DFT results

At the HSE06 level, an N atom (bonded to 1 Al at 1.90 Å and 3 Ga at 1.94 to 1.97 Å; 3.2 Å from the defect's centre; 1.6 Å into the Al0.25Ga0.75N from the interface at the N face (000-1) of GaN) at an N vacancy (charge +1; 1.6 Å into the Al0.25Ga0.75N from the interface at the N face (000-1) of GaN) in a stack of Al0.25Ga0.75N coherently grown on (0001)-oriented GaN (remark: one small model of the interface; the alloy is an ordered stand-in) shows a ground-state N partial charge from intrinsic atomic orbitals of -0.90 e.